{"formula": "Ti2CuAlPt", "sg": "Amm2", "xc": "SOGGA11", "remark": "doubtful: it includes the strain energy of another functional's geometry", "formation energy referenced to the I4mm phases of Ti2CuAl2 and Ti2CuPt2 [meV per atom]": -47.44}